Calculated properties

HSE06 on r2SCAN+rVV10 geometries predicts that a free-standing (101) slab of polar orthorhombic (Pca21) Hf0.5Zr0.5O2 with 8 cation layers (polar axis c, Hf and Zr in alternate planes, bare) (remark: not checked against measurements; the k-mesh can miss a band edge) has a χ (bulk CBM, P⁺ surface) of 0.60 eV and a bulk-based EA of the negatively polarized surface of 2.86 eV.
HSE06 gives an Os(Si) center in α-quartz silicon(IV) oxide [#154] (charge +1, spin 1/2, about C2 symmetry, nucleus: O with 2 Si at 1.60 to 1.63 Å, 3.47 Å from the atom with the most spin, mean of 2 alike) a ¹⁷O principal hyperfine coupling constant (smallest in magnitude) of -0.24 MHz, an oxygen-17 hyperfine interaction tensor eigenvalue with the middle absolute value of -0.35 MHz, an oxygen-17 hyperfine interaction tensor eigenvalue farthest from zero of -1.57 MHz and a core-polarisation term of the isotropic ¹⁷O HFCC of 0.21 MHz.
r2SCAN+rVV10 gives the reaction Mo(MeCp)(CO)2(NO) → O* + C8H7MoNO2* (Mo(MeCp)(CO)2(NO) = dicarbonyl(methylcyclopentadienyl)(nitrosyl)molybdenum) at a full inhibitor layer of acetic acid (bound by AcOH → C2H3O2* + ½ H2; 5.6 per nm²) on bare TiN(100) surface (1.78 nm² cell) (remark: not checked against measurements; the top may be a constrained point on the way into the layer) a transition-state energy relative to the separated reactants of 3.09 eV and a shift of the transition-state energy by the inhibitor, inhibited less uninhibited surface, each at its best site of 5.60 eV.
PBEsol gives tetragonal (P42/nmc) HfO2:Pb with Pb at a cation-site fraction of 6.25% and compensating V_O at an O-site fraction of 3.12% (stress-free, one quasi-random Hf30Pb2O62 cell) (remark: the same calculation in r2SCAN+rVV10 missed its lab check; the tetragonal cell is distorted, and is tetragonal only on average) an energy relative to the polar o-phase (Pca2_1) of 14.4 meV per formula unit.
ωB97M-V/SMD//B3LYP-D4 predicts that the aqueous cleavage of the Si-N bond of Si(OH)3-N(SiH3)2 (a cluster model of silicon nitride) by HF2⁻ with NH4⁺ (3 further explicit waters, etchant at 1 mol/L, its parts already together, associative path) (remark: this method missed its lab check; the change with temperature is unreliable; ωB97M-V's Si-N barriers are far below those from measured etch rates) has a Gibbs energy of activation at 80 °C taken as the largest increase from the reactants or any preceding minimum of 73.6 kJ mol⁻¹ and a log10 of the Eyring rate constant per bond (s⁻¹) at 80 °C and 1 M preassociated etchant of 2.0.
LC-ωPBE-D3(BJ)/SMD//B3LYP-D4 with no outer waters and a literature proton hydration energy gives the reaction [Si(C6H5O2)2(OH)2](aq) ⇌ [Si(C6H4O2)2(OH)]⁻(aq) + H2O + H⁺(aq) (ligand, in any protonation state: catecholate) (remark: the same calculation in ωB97M-V/SMD missed its lab check; the method's mean absolute error on like measurements is 4.1 log units) a −log₁₀ Ka (T = 25 °C) of -1.5.
scalar-relativistic MP2 predicts that an isolated pair of neutral B and P atoms (lowest electronic state found, head-on collision, by centre-of-mass energy) (remark: not checked against measurements) has a distance of closest approach at 1 eV of 1.314 angstrom, a distance of closest approach at 3 eV of 1.255 angstrom, a distance of closest approach at 10 eV of 1.125 angstrom, a distance of closest approach at 30 eV of 0.932 angstrom, a distance of closest approach at 100 eV of 0.657 angstrom and a distance of closest approach at 300 eV of 0.4523 angstrom.
r²SCAN predicts that Nb–vacancy pair on the Si sublattice in niobium disilicide (NbSi2) [#180] (remark: this method missed its lab check on diffusion in compounds; a lower path may exist) has a migration barrier perpendicular to the c axis of 2.36 eV and a sum of defect formation energy and basal-plane migration barrier, stoichiometric crystal at 300 °C of 6.75 eV.